First-principles data

Task: estimate the r2SCAN result for a hexagonal InAu$_2$Sb(11$\bar{2}$0) slab (P$\bar{6}$m2) (film thickness 4.3 Å).
Answer: average nearest-neighbor distance ⟨d$_{NN}$⟩ 2.748 Å, film thickness t from the outermost nuclear positions 3.254 Å and separation of the closest pair of atoms 2.718 Å

Task: estimate the r2SCAN result for the (311) surface of CrIr3 (Pm-3m) (4.6 Å film) (remark: doubtful).
Answer: average nearest-neighbor distance ⟨d$_{NN}$⟩ 2.535 Å, film thickness t from the outermost nuclear positions 3.468 Å and separation of the closest pair of atoms 2.509 Å

Task: estimate the r2SCAN result for a tetragonal VAu$_3$(100) slab (P4/nmm) (film thickness 7.8 Å).
Answer: average nearest-neighbor distance ⟨d$_{NN}$⟩ 2.649 Å, film thickness t from the outermost nuclear positions 6.715 Å and separation of the closest pair of atoms 2.322 Å

Q: What does HSE06+D3 give for a freestanding sheet of monoclinic MgBrAt (C2/m) (layer count 2)?
A: The average nearest-neighbor distance ⟨d$_{NN}$⟩ is 2.775 Å, the thickness between the outermost atoms is 10.61 Å and the average interlayer spacing is 6.997 Å.

Task: estimate the r2SCAN result for a monoclinic Ba$_2$Ir$_3$O$_8$(110) slab (C2/m) (film thickness 5.6 Å).
Answer: average nearest-neighbor distance ⟨d$_{NN}$⟩ 2.023 Å, film thickness t from the outermost nuclear positions 4.206 Å and separation of the closest pair of atoms 1.802 Å

Q: What does r2SCAN give for a tetragonal Y$_4$Al$_2$O(100) slab (I4/mmm) (film thickness 4.5 Å)?
A: The average nearest-neighbor distance ⟨d$_{NN}$⟩ is 2.607 Å, the film thickness t from the outermost nuclear positions is 2.941 Å and the separation of the closest pair of atoms is 2.291 Å.

Task: estimate the r2SCAN result for a tetragonal Ti$_2$Ag$_3$(110) slab (P4/nmm) (film thickness 9.4 Å).
Answer: average nearest-neighbor distance ⟨d$_{NN}$⟩ 2.739 Å, film thickness t from the outermost nuclear positions 7.422 Å and separation of the closest pair of atoms 2.677 Å

Task: estimate the r2SCAN result for a hexagonal TiCo$_3$(10$\bar{1}$0) slab (P6$_3$/mmc) (film thickness 10.9 Å) (remark: doubtful).
Answer: average nearest-neighbor distance ⟨d$_{NN}$⟩ 2.442 Å, film thickness t from the outermost nuclear positions 9.879 Å and separation of the closest pair of atoms 2.299 Å

Q: What does r2SCAN give for an orthorhombic CaPtSi(010) slab (Pnma) (film thickness 4.3 Å)?
A: The average nearest-neighbor distance ⟨d$_{NN}$⟩ is 2.530 Å, the film thickness t from the outermost nuclear positions is 2.760 Å and the separation of the closest pair of atoms is 2.311 Å.

Q: What does r2SCAN give for a cubic AgInSn(110) slab (F$\bar{4}$3m) (film thickness 9.3 Å)?
A: The average nearest-neighbor distance ⟨d$_{NN}$⟩ is 2.861 Å, the film thickness t from the outermost nuclear positions is 7.175 Å and the separation of the closest pair of atoms is 2.813 Å.

Q: What does r2SCAN give for a hexagonal LiAgC$_2$(11$\bar{2}$0) slab (P$\bar{6}$m2) (film thickness 3.8 Å)?
A: The average nearest-neighbor distance ⟨d$_{NN}$⟩ is 1.667 Å, the film thickness t from the outermost nuclear positions is 2.500 Å and the separation of the closest pair of atoms is 1.242 Å.

Task: estimate the r2SCAN result for a rhombohedral Sc$_4$AgIn$_2$Ga(10$\bar{1}$0) slab (R$\bar{3}$m) (film thickness 5.6 Å).
Answer: average nearest-neighbor distance ⟨d$_{NN}$⟩ 2.880 Å, film thickness t from the outermost nuclear positions 4.197 Å and separation of the closest pair of atoms 2.731 Å

Q: What does HSE06 give for a trigonal ordered In$_{0.25}$Al$_{0.75}$As$_{0.75}$Sb$_{0.25}$(11$\bar{2}$0) slab (P3m1) (film thickness 10.4 Å)?
A: The average nearest-neighbor distance ⟨d$_{NN}$⟩ is 2.489 Å, the film thickness t from the outermost nuclear positions is 9.194 Å and the separation of the closest pair of atoms is 2.391 Å.

Task: estimate the PBEsol result for a rhombohedral RuCo$_3$Ni$_3$(11$\bar{2}$0) slab (R3m) (film thickness 5.0 Å).
Answer: average nearest-neighbor distance ⟨d$_{NN}$⟩ 2.357 Å, film thickness t from the outermost nuclear positions 3.713 Å and separation of the closest pair of atoms 2.331 Å

Q: What does r2SCAN give for the (0001) surface of Ti2VMo2 (R-3m) (4.5 Å film)?
A: The average nearest-neighbor distance ⟨d$_{NN}$⟩ is 2.423 Å, the film thickness t from the outermost nuclear positions is 3.226 Å and the separation of the closest pair of atoms is 2.363 Å.

Task: estimate the PBEsol result for a slab cut parallel to the (10$\bar{1}$0) plane of Cs$_2$CaCdI$_6$ (around 7 angstroms thick, outermost iodine swapped out for bromine).
Answer: average nearest-neighbor distance ⟨d$_{NN}$⟩ 3.066 Å, thickness between the outermost atoms 4.232 Å and substituent–host nearest-neighbor distance in the film 2.724 Å

Q: What does r2SCAN give for the (110) surface of Ti4Co5Cu (P4/mmm) (8.4 Å film)?
A: The average nearest-neighbor distance ⟨d$_{NN}$⟩ is 2.388 Å, the film thickness t from the outermost nuclear positions is 6.734 Å and the separation of the closest pair of atoms is 2.274 Å.

Task: estimate the r2SCAN result for an orthorhombic La$_3$Cu(100) slab (Pnma) (film thickness 10.5 Å).
Answer: average nearest-neighbor distance ⟨d$_{NN}$⟩ 2.938 Å, film thickness t from the outermost nuclear positions 9.788 Å and separation of the closest pair of atoms 2.832 Å

Q: What does PBEsol give for an orthorhombic Au$_6$Sn$_3$Bi(010) slab (Cmc2$_1$) (film thickness 10.8 Å)?
A: The average nearest-neighbor distance ⟨d$_{NN}$⟩ is 2.748 Å, the film thickness t from the outermost nuclear positions is 9.217 Å and the separation of the closest pair of atoms is 2.668 Å.

Task: estimate the HSE06 result for a monoclinic KGaSe$_2$(001) slab (C2/c) (film thickness 21.4 Å).
Answer: average nearest-neighbor distance ⟨d$_{NN}$⟩ 2.627 Å, film thickness t from the outermost nuclear positions 20.16 Å and separation of the closest pair of atoms 2.244 Å

Task: estimate the HSE06 result for the (001) surface of LiMgCl2Br (P21/m) (9.0 Å film).
Answer: average nearest-neighbor distance ⟨d$_{NN}$⟩ 2.459 Å and film thickness t from the outermost nuclear positions 8.970 Å

Q: What does PBEsol give for a monoclinic PtSeTe(010) slab (C2/m) (film thickness 4.0 Å)?
A: The average nearest-neighbor distance ⟨d$_{NN}$⟩ is 2.465 Å, the film thickness t from the outermost nuclear positions is 2.117 Å and the separation of the closest pair of atoms is 2.400 Å.

Q: What does r2SCAN give for a cubic Au$_2$Al(110) slab (Fm$\bar{3}$m) (film thickness 4.2 Å)?
A: The average nearest-neighbor distance ⟨d$_{NN}$⟩ is 2.556 Å, the film thickness t from the outermost nuclear positions is 2.394 Å and the separation of the closest pair of atoms is 2.556 Å.

Q: What does r2SCAN give for an orthorhombic Au$_3$CuIn(100) slab (Pmmn) (film thickness 8.3 Å)?
A: The average nearest-neighbor distance ⟨d$_{NN}$⟩ is 2.659 Å, the film thickness t from the outermost nuclear positions is 6.351 Å and the separation of the closest pair of atoms is 2.506 Å.